Task: estimate the r2SCAN (free layers: 2, k points: 12, layers: 4) result for O$_2$ on the oxygen-precovered (110) surface of niobium (1/4 monolayer O).
Answer: O2 dissociation barrier 0.00 eV, O2 dissociative adsorption energy -9.80 eV and work function before O2 arrives 4.41 eV